Q: What does r2SCAN give for a lanthanum interstitial in Ta₅N₆ (space group P6₃/mcm)?
A: The Bader charge of La is 1.58 e, the magnetic moment of La is 0 μB, the relaxation volume is 20.8 Å³ and the shortest La-N distance is 2.36 Å.

Task: estimate the r2SCAN result for an excess La atom dissolved in porous OSG (SiCOH) at two methyl groups per three Si (charge state q = +2, lowest-energy site per supercell, averaged over supercells) (remark: the glass is a bond-switching model).
Answer: Bader charge of La 1.68 e and net spin moment 1 μB

Task: estimate the r2SCAN result for the oxygen–oxygen complex (Oᵢ–Oᵢ) in hexagonal La₂O₃ (q = -2, O site (6 × La, 2.73 Å)).
Answer: Bader charge of La (one atom 0.8 Å from the defect's centre) 2.09 e, Bader charge of O (one atom 1.6 Å from the defect's centre) -1.35 e, Bader charge of O (one atom 2.4 Å from the defect's centre, the lower in value of 2 sorts there) -1.34 e, Bader charge of O (one atom 2.4 Å from the defect's centre, the higher in value of 2 sorts there) -0.76 e, Bader charge of O (one atom 2.9 Å from the defect's centre) -1.35 e and Bader charge of O (one atom 3.0 Å from the defect's centre) -1.35 e